DFT results

| Crystal | Symmetry | Theory | Remark | Average electron effective mass [mₑ] |
|---|---|---|---|---|
| Li2RaSnSe4 | I-42m, no. 121 | DFT-PBEsol | - | 0.45 |
| NaLi2AsBr6 | R-3 | DFT-PBEsol | - | 0.79 |
| Ag2CaSiTe4 | I-42m, no. 121 | DFT-HSE06 | - | 0.21 |
| Ba2ScBiO6 | R-3, no. 148 | mBEEF | - | 0.55 |
| Na3TaSe2Po2 | Fmm2 | DFT-PBEsol | - | 0.78 |
| HfZrTiS6 | Cm, no. 8 | HSE06+D3(BJ) | doubtful | 0.64 |
| Ba6MoWO12 | R-3 | DFT-PBEsol | doubtful | 1.57 |
| In2SnTe5 | P1, no. 1 | DFT-PBEsol | doubtful: the gap is so narrow that the bands may be inverted | 0.35 |
| TlNaTeBr4Cl2 | C2, no. 5 | DFT-PBEsol | doubtful | 0.85 |
| SnGe2SiSe8 | P-4 | LMBJ | - | 0.85 |
| Ca2MgS3 | Immm | DFT-PBEsol | doubtful | 0.42 |
| In3GaS4Te2 | P1, no. 1 | DFT-HSE06 | - | 0.24 |